DFT results

costibite cobalt sulfoantimonide in Pmn21, orthorhombic, 121Sb Mössbauer spectroscopy by r²SCAN → chemical isomer shift of antimony with respect to InSb -0.53 mm/s, Mössbauer quadrupole coupling of antimony -16.31 mm/s, electric field gradient V_zz at Sb 37.2 ×10²¹ V/m², η of the EFG at Sb 0.21
YPd7Sb2 in I4/mmm, tetragonal, 121Sb Mössbauer spectroscopy by r²SCAN → chemical isomer shift of antimony with respect to InSb 1.43 mm/s, Mössbauer quadrupole coupling of antimony 1.90 mm/s, electric field gradient V_zz at Sb -4.34 ×10²¹ V/m², η of the EFG at Sb 0.00
BaIn2Sb2 in P63/mmc, 121Sb Mössbauer spectrum by r2SCAN+rVV10 → chemical isomer shift of antimony with respect to InSb 0.60 mm/s, Mössbauer quadrupole coupling of antimony 5.79 mm/s, electric field gradient V_zz at Sb -13.2 ×10²¹ V/m², η of the EFG at Sb 0.00
Ca3SbAs in Cmce, 121Sb Mössbauer spectrum by r2SCAN+rVV10 → chemical isomer shift of antimony with respect to InSb 1.41 mm/s, Mössbauer quadrupole coupling of antimony 2.97 mm/s, electric field gradient V_zz at Sb -6.76 ×10²¹ V/m², η of the EFG at Sb 0.68
silver antimony diselenide (AgSbSe2) in R-3m, rhombohedral, 121Sb Mössbauer spectroscopy by r²SCAN → chemical isomer shift of antimony with respect to InSb -7.60 mm/s, Mössbauer quadrupole coupling of antimony -0.16 mm/s, electric field gradient V_zz at Sb 0.37 ×10²¹ V/m², η of the EFG at Sb 0.00
Ba2Pt4Bi3Sb in P-4m2, tetragonal, 121Sb Mössbauer spectroscopy by r2SCAN+rVV10 → chemical isomer shift of antimony with respect to InSb -0.12 mm/s, Mössbauer quadrupole coupling of antimony 5.42 mm/s, electric field gradient V_zz at Sb -12.4 ×10²¹ V/m², η of the EFG at Sb 0.00
Ba2CuSbO6 in I4/mmm, tetragonal, 121Sb Mössbauer spectroscopy by r²SCAN → chemical isomer shift of antimony with respect to InSb 7.27 mm/s, Mössbauer quadrupole coupling of antimony 9.51 mm/s, electric field gradient V_zz at Sb -21.7 ×10²¹ V/m², η of the EFG at Sb 0.00
LaCuSbO in P4/nmm, 121Sb Mössbauer spectrum by r²SCAN → chemical isomer shift of antimony with respect to InSb 0.85 mm/s, Mössbauer quadrupole coupling of antimony 9.01 mm/s, electric field gradient V_zz at Sb -20.6 ×10²¹ V/m², η of the EFG at Sb 0.00
Sc2GeSb in Cmcm, 121Sb Mössbauer spectrum by r²SCAN → chemical isomer shift of antimony with respect to InSb 1.21 mm/s, Mössbauer quadrupole coupling of antimony -1.01 mm/s, electric field gradient V_zz at Sb 2.30 ×10²¹ V/m², η of the EFG at Sb 0.14
Ag3SbBr2F6 in C2/m, 121Sb Mössbauer spectrum by r²SCAN → chemical isomer shift of antimony with respect to InSb 9.61 mm/s, Mössbauer quadrupole coupling of antimony -0.93 mm/s, electric field gradient V_zz at Sb 2.12 ×10²¹ V/m², η of the EFG at Sb 0.40
K2NaBiSb2 in Ibam, orthorhombic, 121Sb Mössbauer spectroscopy by r2SCAN+rVV10 → chemical isomer shift of antimony with respect to InSb -0.20 mm/s, Mössbauer quadrupole coupling of antimony 11.17 mm/s, electric field gradient V_zz at Sb -25.5 ×10²¹ V/m², η of the EFG at Sb 0.82
MgNi9Sb2 in P4/mmm, tetragonal, 121Sb Mössbauer spectroscopy by r²SCAN → chemical isomer shift of antimony with respect to InSb 2.85 mm/s, Mössbauer quadrupole coupling of antimony -0.93 mm/s, electric field gradient V_zz at Sb 2.13 ×10²¹ V/m², η of the EFG at Sb 0.00